Computed values

formula, system, theory, remark, "O K-edge XANES peak height (absolute cross section, peak 1 of 3) [Mb]", X-ray absorption cross-section σ at the 2nd of 3 O K-edge peaks [Mb], absolute height of the 3rd of 3 oxygen K-edge absorption peaks [Mb]
InGaZnO4 (amorphous), "O atom (neighbours Zn at 1.97 Å (which has 4 O), Zn at 1.98 Å (4 O), In at 2.09 Å (5 O), Zn at 2.27 Å (4 O); 2.37 Å from the defect) at an O vacancy (charge 0; the missing O was bonded to 1 In and 3 Zn; nearest metals Zn at 1.7 Å, Zn at 1.9 Å, In at 2.0 Å, Zn at 2.5 Å and Ga at 3.5 Å), broadening width 1 eV, energies corrected to reproduce the experimental peak in ZnO", LAK with a full core hole on r2SCAN geometries, not checked against measurements; a learned potential made the glass; it may ionize in a larger cell, 0.93, 0.89, 0.36